First-principles data

1. Hf–N bond scission in Hf(OH)3-NHHf(OH)3 (oxidized Hf nitride surface cluster) by aqueous H2O2 with retention of the O–O bond, microsolvated by 3 extra waters, 1 mol/L etchant, metal binds the entering ligand first: ωB97M-V/C-PCM//B3LYP-D4 (remark: this method missed its lab check; no saddle was found, so a constrained structure stands in for it; includes the metal's uptake of water; the metal may hold too few waters; forms with a further bridge, which can be much lower, were left out) ΔG(separated reactants → Hf-N cleavage TS3) at 25 °C -127.3 kJ/mol
2. the aqueous cleavage of the Ge-H bond of GeH(GeH3)(OH)-H (a cluster model of germanium) by F⁻, 3 further explicit waters, etchant at 1 mol/L, associative path: r2SCAN-D4/SMD//B3LYP-D4 (remark: this method missed its lab check; in ωB97M-V/SMD it lies below a neighboring minimum, so is no barrier from that side) relative Gibbs energy of the third transition state (hydrogen transfer, 25 °C, separated reactants = 0) 119.1 kJ/mol